Calculated properties

formula  space group  case  method  remark  result
Pt5Si3  Pbam  -  LDA  doubtful: it includes the strain energy of another functional's geometry  formation energy -0.55 eV/atom
VZrS2Se2  P-6m2, no. 187  lattice fixed to that of MoVS2Se2  PBEsol  -  density of states within about 0.2 eV of the Fermi level 0.635 states/eV per atom; spin polarisation near the Fermi level -25.94 %; largest spin moment on one atom 0.852 μB
Co2HfSi2  I4/mmm  +3% uniaxial strain along [110]  PBEsol  -  volume 13.2 Å³/atom
HgZn3S2Se2  R3m  +2% biaxial strain in the (0001) plane  r2SCAN  -  energy relative to the unstrained cell 6.405 meV/atom; mean in-plane stress, positive in tension 2.255 GPa
ordered Hf0.25Zr0.75Si2  Cm, no. 8  Imm2 ordering  r2SCAN  -  density of states within about 0.4 eV of the Fermi level 0.252 states/eV per atom; energy relative to the Cm order -0.044 meV/atom
Fr2TeCl6  Fm-3m, no. 225  -  HSE06  -  lattice constant a 10.87 Å; density 4.071 g/cm³; mean distance to the nearest neighbour 2.831 Å; shortest distance from Te to its first shell of neighbours 2.540 Å; longest distance from Te to its first shell of neighbours 2.540 Å
CdLi2SiSe2Te2  Fmm2, no. 42  -  PBEsol  -  computed smallest direct gap 0.902 eV
Zn4In6Sr  P-6m2, no. 187  -  OFR2  doubtful  density of states within about 0.4 eV of the Fermi level 0.390 states/eV per atom
MnMgF6  Fm-3m, no. 225  spin spiral, turn angle 90°  HSE12  -  computed band gap 5.83 eV
Ni7LaO12  Im-3, no. 204  under 6 GPa  r2SCAN  -  density of states within about 0.4 eV of the Fermi level 0.271 states/eV per atom; spin polarisation near the Fermi level 9.42 %; largest spin moment on one atom 0.955 μB
CaLi4P2  R-3m  -  r2SCAN  -  hole mass (harmonic mean over directions) 0.448 m_e
C2N2Se  Pbca, no. 61  -  rVV10  doubtful: the result may have an error that comes from the set-up or the analysis  electron effective mass 1.52 m_e